| Formula | Space group | Functional | Cell volume per atom [Å^3/atom] |
|---|---|---|---|
| CaGa15Sb15Te | R3m, no. 160 | r2SCAN+rVV10 | 29.3 |